[r2SCAN+rVV10] molybdenite (moly disulfide) [P6_3/mmc], point defect Ga_Mo, 1/8 substitution: computed widest DOS gap near the Fermi level E_F = 0.593 eV, computed electronic gap between occupied and empty levels = 0.000 eV
[HSE] Ru2AlGa3 [C2]: average volume per atom = 13.9 Å3/atom
[rVV10] monoclinic MoSn4S10 [C2/m]: average volume per atom = 22.9 Å3/atom
[HISS] In3SeF7, O substituting for F (site 1 of 3) in a sheet, 1 in 21 (remark: doubtful): electron affinity χ = 7.87 eV
[r²SCAN] hexagonal dihafnium sulfide [P6_3/mmc], point defect Re_Hf, 1/16 substitution: electronic density of states near the Fermi level (within about 0.4 eV) = 0.304 states/eV per atom
[r²SCAN] CaTaIr [P4/nmm], (101) surface, 7.5 Å film: electron work function = 3.60 eV
[MS-B86bl] rhombohedral Sr4HgPb2 [R-3m], point defect Lu_Sr (7-fold site), 1/16 substitution (remark: doubtful: the moment doesn't fit the electron count, so bands are partly filled on this k-mesh): total spin magnetic moment of the cell = 0.556 μB, largest atomic spin magnetic moment = 0.024 μB
[GGA-PBEsol] Ba2N2F [C2/c] (remark: without LO-TO splitting): highest phonon wavenumber at q = 0 (without LO–TO splitting) = 1333 cm⁻¹
[OFR2] hexagonal Pd3Ni3GeSi2 [P-62m]: average volume per atom = 12.7 Å3/atom
[GGA-PBEsol] Gd2Ni12As7 [P-6], Sc substituting for Gd (18-fold site), 1 in 4: electronic density of states near the Fermi level (within about 0.4 eV) = 0.611 states/eV per atom, spin polarization ratio near the Fermi energy = -5.87 %, total spin magnetic moment of the cell = 21.17 μB, largest atomic spin magnetic moment = 6.968 μB
[vdW-DF] tetragonal magnesium germanium diarsenide [I-42d], point defect Ga_Ge, 1/8 substitution (remark: doubtful: it includes the strain energy of another functional's geometry): substitution energy = 0.00 eV
[HSEsol] tetragonal YInAl2N4 [I-4], neutral point defect O_i, simulation box of 40 atoms: computed widest DOS gap near the Fermi level E_F = 2.913 eV, computed electronic gap between occupied and empty levels = 2.913 eV
[HSE] triclinic FrCs3H4O4 [P1]: compression modulus = 12 GPa
[GGA-PBEsol] MnAl2Ge [Cmcm], (001) surface, 7.9 Å film: electronic density of states near the Fermi level (within about 0.2 eV) = 0.435 states/eV per atom, spin polarization ratio near the Fermi energy = -48.63 %, largest atomic spin magnetic moment = 0.467 μB
[GGA-PBEsol] rhombohedral ordered Ba0.5Sr0.5Te [R3m], (11-20) surface, 7.0-Å-thick slab: electron affinity χ = 2.30 eV
[GGA-PBEsol] monoclinic germylpotassium [P2_1/m]: m_e* = 0.81 mₑ
[OFR2] hexagonal YPt3Ni2 [P6/mmm], point defect Co_Ni, 1/12 substitution: electronic density of states near the Fermi level (within about 0.4 eV) = 0.894 states/eV per atom, spin polarization ratio near the Fermi energy = -3.39 %, total spin magnetic moment of the cell = 1.069 μB, largest atomic spin magnetic moment = 1.497 μB
[MACE-MPA-0 (machine-learned potential)] monoclinic Pb4SnSSe4 [C2/m]: compression modulus = 45 GPa
[r2SCAN+SOC] rhombohedral Ca2Rh3As [R-3m], point defect Ni_Rh, 1/12 substitution: electronic density of states near the Fermi level (within about 0.4 eV) = 0.497 states/eV per atom
[optB88-vdW] monoclinic ScZrCoSi2 [C2/m], neutral point defect Co_Zr, 30-atom host supercell, chemical potentials taken from the elemental phases (remark: doubtful: it includes the strain energy of another functional's geometry): formation enthalpy = 2.74 eV
[HSE] rhombohedral ordered Sn0.5Ge1.5C3 [R3m]: computed energy gap = 0.00 eV
[HSE06+D3(BJ)] rhombohedral In3Te4 [R-3m], point defect Ga_In (site 1 of 2), 1/12 substitution: electronic density of states near the Fermi level (within about 0.4 eV) = 0.184 states/eV per atom
[r²SCAN] monoclinic RbSb [P2_1/c], (010) surface, 17.9-Å-thick slab: average nearest-neighbour interatomic distance = 3.260 Å, z_max − z_min of the slab's atomic positions = 16.93 Å, separation of the closest pair of atoms = 2.744 Å
[optB88-vdW] tetragonal Mn3Co5Ni2 [P4/mmm] (remark: not the ground state; doubtful: it includes the strain energy of another functional's geometry): formation energy per atom = 0.05 eV per atom